Calculated properties

1. TiO₂ (titanium dioxide) [Fd3̄m]: DFT-LDA (remark: doubtful) mh* (harmonic average over directions) 1.233 m_e [experiment: TiO2 (anatase, I41/amd): hole mass = 0.8 m_e (298 K)]
2. WTiO₅ [I4mm], on the lattice of SnWO5: r2SCAN+D3(BJ) (remark: doubtful) mh* (harmonic average over directions) 1.554 m_e
3. Hg₂CdMg₂Te₅ [I4̄m2], +3% biaxial strain in the (110) plane: DFT-LDA mh* (harmonic average over directions) 0.112 m_e, energy relative to the unstrained structure 6.663 meV/atom, average in-plane stress (σxx + σyy)/2 (tensile > 0) 1.063 GPa
4. MgCdAl4O8 [F-43m]: DFT (PBEsol) (remark: doubtful) mh* (harmonic average over directions) 1.070 m_e
5. CdF₂ (cadmium fluoride) [P6₂22]: PBEsol+D3 mh* (harmonic average over directions) 2.241 m_e
6. NaHHf₂O₅ [Cm]: PBE+D3(BJ) (remark: doubtful) mh* (harmonic average over directions) 1.556 m_e
7. MnMgSSe [Pmm2]: PW91+U (remark: not the ground state) mh* (harmonic average over directions) 0.461 m_e, largest local magnetic moment (spin contribution) 4.596 Bohr magnetons
8. TiZrBa₂O₆ [Pmm2], +1.5% uniaxial strain along [001], other dimensions held: WC (remark: doubtful) mh* (harmonic average over directions) 1.276 m_e